{"formula": "Sb3GaSe2S2Te2", "sg": "Cm, #8", "xc": "vdW-DF-C09", "volume [Å³/atom]": 26}
{"formula": "PtNiSe2", "sg": "R3m, #160", "xc": "PBE+D3(BJ)", "volume [Å³/atom]": 18}
{"formula": "ordered Sc0.5In0.5N", "sg": "C2, #5", "xc": "PET-OMat-S+D3(BJ) (machine-learned potential)", "volume [Å³/atom]": 12}
{"formula": "BaSeS3", "sg": "P21/m", "xc": "DFT-PBEsol", "volume [Å³/atom]": 26}
{"formula": "HfSc3N4", "sg": "Pm-3m", "xc": "DFT-PBEsol", "volume [Å³/atom]": 11}
{"formula": "YGaO3", "sg": "R3c, #161", "xc": "DFT-PBE", "volume [Å³/atom]": 12}
{"formula": "TiNbRu2", "sg": "P4/mmm", "xc": "PET-OMat-S (machine-learned potential)", "volume [Å³/atom]": 15}
{"formula": "TiNbO4", "sg": "I-4m2, #119", "xc": "PET-OMat-S (machine-learned potential)", "volume [Å³/atom]": 13}